DFT results

compound	system	method	remark	result
borosilicate glass with an atomic ratio B:Si = 4:15 (modeled as Si30B8O72)	reaction B-O + HCl → B-Cl + H-O of one molecule with one B-O bond, one representative 1.36 Å B–O bond in a 143° B–O–Si linkage, with 3 O ligands on the attacked B and 1 B and 1 Si on the leaving O	transition-state theory on r²SCAN+rVV10	not checked against measurements; the glass is a bond-switching model; may be several orders of magnitude too high; the highest of 2 saddles; no tunnelling or back reaction	log₁₀ k (k in s⁻¹, from the reactant complex, 25 °C) -5.0; log10 per-bond rate (s⁻¹, equilibrated with 1 bar of gas, 25 °C) -10.9
outward migration of N at the C54-phase TiSi2(131) surface with mixed Si/Ti termination	axes a < b < c, the most weakly bound atom of an adsorbed layer of 9.5 N atoms/nm² (7 per cell), with the others left on the surface, from its most stable site up to 2.15 Å deep to that on the surface	rev-vdW-DF2 + harmonic transition-state theory	not checked against measurements; the layer reconstructs the surface, and other reconstructions may be lower; a lower route may have been missed	decimal logarithm of the rate constant k in reciprocal seconds at 200 °C -8.4; decimal logarithm of the rate constant k in reciprocal seconds at 300 °C -4.7; decimal logarithm of the rate constant k in reciprocal seconds at 400 °C -2.0
S diffusion into the Si/Ti-terminated Ti5Si3(0001) surface	2.1 S atoms/nm², from the lowest-energy site within 2.15 Å below the surface to the lowest-energy site at a depth of 2.15–4.3 Å	r²SCAN+rVV10 + harmonic transition-state theory on rescaled rev-vdW-DF2 geometries and vibrations	not checked against measurements; the slab may have a lower magnetic state	decimal logarithm of the rate constant k in reciprocal seconds at 200 °C -27.7; decimal logarithm of the rate constant k in reciprocal seconds at 300 °C -20.6; decimal logarithm of the rate constant k in reciprocal seconds at 400 °C -15.6
nitrogen outdiffusion at the tungsten (110) surface	N overlayer of areal density 10.5 nm⁻² (6 atoms per cell), most weakly held atom rising from its optimal site 2.15 to 4.3 Å beneath the surface to its optimal site no more than 2.15 Å beneath it, remainder left adsorbed	r²SCAN+rVV10 + harmonic transition-state theory on rescaled rev-vdW-DF2 geometries and vibrations	not checked against measurements	decimal logarithm of the rate constant k in reciprocal seconds at 200 °C -1.4; decimal logarithm of the rate constant k in reciprocal seconds at 300 °C 1.1; decimal logarithm of the rate constant k in reciprocal seconds at 400 °C 2.9
outward diffusion of P at the Cu(100) surface	1.7 P atoms/nm², from its most stable site 2.15 to 4.3 Å deep to that on the surface	rev-vdW-DF2 + harmonic transition-state theory	not checked against measurements; the saddle leads to a state with a displaced host atom	decimal logarithm of the rate constant k in reciprocal seconds at 200 °C 10.7; decimal logarithm of the rate constant k in reciprocal seconds at 300 °C 11.1; decimal logarithm of the rate constant k in reciprocal seconds at 400 °C 11.3
a-Al2SiO5	reaction Si-O + H2 → Si-H + H-O of one molecule with one Si-O bond, for one 1.57 Å Si–O bond chosen for a low-energy transition state, attacked Si bonded to 4 O, leaving O bonded to 1 Si and 1 Al with a bond angle of 147°	transition-state theory on r²SCAN+rVV10	not checked against measurements; a learned potential made the glass; other bonds change too; the search is unsure in glasses with a metal; the highest of 2 saddles; rough, as the saddle's unstable mode wasn't resolved; the attacked bond doesn't fully break; no tunnelling or back reaction	log₁₀ k (k in s⁻¹, from the reactant complex, 400 °C) 1.9; log10 per-bond rate (s⁻¹, equilibrated with 1 bar of gas, 400 °C) -5.0; log₁₀ k (k in s⁻¹, from the reactant complex, 900 °C) 6.1; log10 per-bond rate (s⁻¹, equilibrated with 1 bar of gas, 900 °C) -0.2
amorphous Hf2Si2O5N2	reaction Si-O + NH3 → Si-NH2 + H-O of one molecule with one Si-O bond, at one 1.65 Å bond picked as typical, with the attacked Si bonded to 2 O and 2 N, and the leaving O to 1 Si and 2 Hf at angles of 85° and 133° to the bond	transition-state theory on r²SCAN+rVV10	not checked against measurements; a learned potential made the glass; other bonds change too; may be several orders of magnitude too high; the search is unsure in glasses with a metal; the highest of 2 saddles; includes the molecule's move from another atom, where it may react more easily; a higher saddle may lie on the way; no tunnelling or back reaction	log₁₀ k (k in s⁻¹, from the reactant complex, 25 °C) -19.9
inward B diffusion at the FM Ni(100) surface	B coverage 1.8 atoms/nm², from the most stable surface site to the most stable subsurface site up to 2.15 Å deep	BEEF-vdW + harmonic transition-state theory on rescaled rev-vdW-DF2 geometries and vibrations	not checked against measurements	decimal logarithm of the rate constant k in reciprocal seconds at 200 °C 4.5; decimal logarithm of the rate constant k in reciprocal seconds at 300 °C 6.0; decimal logarithm of the rate constant k in reciprocal seconds at 400 °C 7.1
inward migration of N at the ZrSi2(021) surface with Si termination	c < a < b setting, N overlayer of 9.8 nm⁻² (6/cell), least-bound adatom moving from its lowest-energy surface site to its lowest-energy site at depth ≤ 2.58 Å, the rest remaining on the surface	RPBE + harmonic transition-state theory on rescaled rev-vdW-DF2 geometries and vibrations	not checked against measurements; the layer reconstructs the surface, and other reconstructions may be lower	decimal logarithm of the rate constant k in reciprocal seconds at 200 °C 7.5; decimal logarithm of the rate constant k in reciprocal seconds at 300 °C 8.5; decimal logarithm of the rate constant k in reciprocal seconds at 400 °C 9.1
outward hopping of N at the Sc termination of ScSi(010)	axes c < a < b, 1.7 N atoms/nm², from its most stable site 2.15 to 4.3 Å deep to that up to 2.15 Å deep	BEEF-vdW + harmonic transition-state theory on rescaled rev-vdW-DF2 geometries and vibrations	not checked against measurements; run without spin, though it may be magnetic	decimal logarithm of the rate constant k in reciprocal seconds at 200 °C 2.3; decimal logarithm of the rate constant k in reciprocal seconds at 300 °C 4.1; decimal logarithm of the rate constant k in reciprocal seconds at 400 °C 5.4
diffusion of B toward the bulk at the stepped Ru(10-15) surface	B coverage 1.0 atoms/nm², from the most stable surface site to the most stable subsurface site up to 2.15 Å deep	BEEF-vdW + harmonic transition-state theory on rescaled rev-vdW-DF2 geometries and vibrations	not checked against measurements; the highest saddle may be that of a move along the surface; the saddle leads to a state with a displaced host atom	decimal logarithm of the rate constant k in reciprocal seconds at 200 °C -5.0; decimal logarithm of the rate constant k in reciprocal seconds at 300 °C -1.8; decimal logarithm of the rate constant k in reciprocal seconds at 400 °C 0.4
O in-diffusion at the Mo/Si-terminated tetragonal MoSi2(110) surface	3 O adatoms per cell (5.6 per nm²), the least tightly bound one going from its lowest-energy adsorbed state to its lowest-energy absorbed state up to 2.15 Å deep, the rest staying on the surface	rev-vdW-DF2 + harmonic transition-state theory	not checked against measurements; the saddle leads to a state with another adatom moved	decimal logarithm of the rate constant k in reciprocal seconds at 200 °C -7.6; decimal logarithm of the rate constant k in reciprocal seconds at 300 °C -3.9; decimal logarithm of the rate constant k in reciprocal seconds at 400 °C -1.4
a-Nb2O5	reaction Nb-O + CH3OH → Nb-OCH3 + H-O of one molecule with one Nb-O bond, single typical site: bond length 1.83 Å, Nb under attack with 5 O neighbors, departing O with 2 Nb neighbors and a bond angle of 136°	transition-state theory on r²SCAN+rVV10	not checked against measurements; a learned potential made the glass; other bonds change too; may be several orders of magnitude too high; the search is unsure in glasses with a metal; includes the molecule's move from another atom, where it may react more easily; the attacked bond doesn't fully break; the search may have missed a lower form; no tunnelling or back reaction	log₁₀ k (k in s⁻¹, from the reactant complex, 25 °C) -0.7
sulfur out-diffusion at the Si-terminated MnP-type RhSi(011) surface	cell axes b < a < c, 1.3 S per nm², starting at the favoured site 2.15–4.3 Å deep and ending at the favoured site ≤ 2.15 Å deep	BEEF-vdW + harmonic transition-state theory on rescaled rev-vdW-DF2 geometries and vibrations	not checked against measurements; a whole plane shifted sideways, so it may depend on the slab's size; a lower route may have been missed; rough, as the saddle is mainly a motion of other atoms; the saddle leads to a state with a displaced host atom	decimal logarithm of the rate constant k in reciprocal seconds at 200 °C -4.4; decimal logarithm of the rate constant k in reciprocal seconds at 300 °C -1.3; decimal logarithm of the rate constant k in reciprocal seconds at 400 °C 0.8
O migration toward the Si/Ti-terminated (210) face of TiSi from just beneath it	axes b < c < a, 1.0 O atoms/nm², from its most stable site 2.15 to 4.3 Å deep to that up to 2.15 Å deep	rev-vdW-DF2 + harmonic transition-state theory	not checked against measurements	decimal logarithm of the rate constant k in reciprocal seconds at 200 °C 8.6; decimal logarithm of the rate constant k in reciprocal seconds at 300 °C 9.4; decimal logarithm of the rate constant k in reciprocal seconds at 400 °C 9.9
a-CaMgSi2O6	reaction Ca-O + H2 → Ca-H + H-O of one molecule with one Ca-O bond, one typical bond of length 2.33 Å, attacked Ca linked to 8 O, leaving O linked to 1 Si, 1 Mg and 2 Ca making 84°, 91° and 140° with the bond	transition-state theory on r²SCAN+rVV10	not checked against measurements; a learned potential made the glass; other bonds change too; the search is unsure in glasses with a metal; includes the molecule's move from another atom, where it may react more easily; rough, as the saddle's unstable mode wasn't resolved; no tunnelling or back reaction	log₁₀ k (k in s⁻¹, from the reactant complex, 400 °C) 1.6; log₁₀ k (k in s⁻¹, from the reactant complex, 900 °C) 6.2
inward diffusion of H at the TiN(100) surface	1.4 H atoms/nm², from its most stable site up to 2.15 Å deep to that 2.15 to 4.3 Å deep, no tunneling	BEEF-vdW + harmonic transition-state theory on rescaled rev-vdW-DF2 geometries and vibrations	not checked against measurements	decimal logarithm of the rate constant k in reciprocal seconds at 200 °C 2.1; decimal logarithm of the rate constant k in reciprocal seconds at 300 °C 4.1; decimal logarithm of the rate constant k in reciprocal seconds at 400 °C 5.4
amorphous Zr2Al2O7	reaction Zr-O + NH3 → Zr-NH2 + H-O of one molecule with one Zr-O bond, at one 2.03 Å bond picked for a low transition state and for a low product, with the attacked Zr bonded to 7 O, and the leaving O to 1 Al and 2 Zr at angles of 104° and 129° to the bond	transition-state theory on r²SCAN+rVV10	not checked against measurements; a learned potential made the glass; other bonds change too; the search is unsure in glasses with a metal; includes the molecule's move from another atom, where it may react more easily; the attacked bond doesn't fully break; no tunnelling or back reaction	log₁₀ k (k in s⁻¹, from the reactant complex, 400 °C) 3.4; log₁₀ k (k in s⁻¹, from the reactant complex, 900 °C) 7.6
amorphous MgSiO3	reaction Mg-O + H2 → Mg-H + H-O of one molecule with one Mg-O bond, at one 2.02 Å bond picked for a low product, with the attacked Mg bonded to 5 O, and the leaving O to 1 Si and 2 Mg at angles of 91° and 137° to the bond	transition-state theory on r²SCAN+rVV10	not checked against measurements; a learned potential made the glass; other bonds change too; the search is unsure in glasses with a metal; no tunnelling or back reaction	log₁₀ k (k in s⁻¹, from the reactant complex, 400 °C) -4.3; log₁₀ k (k in s⁻¹, from the reactant complex, 900 °C) 2.6
nitrogen outdiffusion at silicon-terminated tetragonal WSi2(112)	N overlayer of areal density 9.7 nm⁻² (8 atoms per cell), most weakly held atom rising from its optimal site 2.15 to 4.3 Å beneath the surface to its optimal site no more than 2.15 Å beneath it, remainder left adsorbed	rev-vdW-DF2 + harmonic transition-state theory	not checked against measurements; the layer reconstructs the surface, and other reconstructions may be lower	decimal logarithm of the rate constant k in reciprocal seconds at 200 °C 4.6; decimal logarithm of the rate constant k in reciprocal seconds at 300 °C 6.0; decimal logarithm of the rate constant k in reciprocal seconds at 400 °C 7.1
hydrogen outdiffusion at the molybdenum (100) surface	H areal density 1.3 nm⁻², initial state: most stable site 2.15–4.3 Å deep, final state: most stable subsurface site ≤ 2.15 Å deep, no tunneling	r²SCAN+rVV10 + harmonic transition-state theory on rescaled rev-vdW-DF2 geometries and vibrations	the same calculation in rev-vdW-DF2 missed its lab check	decimal logarithm of the rate constant k in reciprocal seconds at 200 °C 9.2; decimal logarithm of the rate constant k in reciprocal seconds at 300 °C 9.9; decimal logarithm of the rate constant k in reciprocal seconds at 400 °C 10.4
fluorinated silicate glass (SiOF) containing 7 at.% F (Si36F8O68 cell)	reaction Si-F + H2S → Si-SH + HF of one molecule with one Si-F bond, at one 1.58 Å bond picked for a low transition state and for a low product, with the attacked Si bonded to 1 F and 3 O, and the leaving F to 1 Si	transition-state theory on r²SCAN+rVV10	not checked against measurements; the glass is a bond-switching model; may be several orders of magnitude too high; no tunnelling or back reaction	log₁₀ k (k in s⁻¹, from the reactant complex, 25 °C) -19.3; log10 per-bond rate (s⁻¹, equilibrated with 1 bar of gas, 25 °C) -19.8
amorphous HfSiO4	reaction Hf-O + H2S → Hf-SH + H-O of one molecule with one Hf-O bond, at one 2.02 Å bond picked as typical, with the attacked Hf bonded to 6 O, and the leaving O to 3 Hf at angles of 113° and 147° to the bond	transition-state theory on r²SCAN+rVV10	not checked against measurements; a learned potential made the glass; other bonds change too; may be several orders of magnitude too high; the search is unsure in glasses with a metal; includes the molecule's move from another atom, where it may react more easily; the attacked bond doesn't fully break; no tunnelling or back reaction	log₁₀ k (k in s⁻¹, from the reactant complex, 25 °C) -1.4
hydrogenated amorphous SiC with 42 atomic percent hydrogen (simulated as Si40C44H60)	reaction Si-C + HCl → Si-Cl + H-C of one molecule with one Si-C bond, site picked for a low product: 1.89 Å bond, attacked Si coordinated by 4 C, leaving C coordinated by 1 H and 3 Si at 84°, 113°, 116° to the bond	transition-state theory on r²SCAN+rVV10	not checked against measurements; the glass is a bond-switching model; may be several orders of magnitude too high; no tunnelling or back reaction	log₁₀ k (k in s⁻¹, from the reactant complex, 25 °C) -11.0; log10 per-bond rate (s⁻¹, equilibrated with 1 bar of gas, 25 °C) -19.8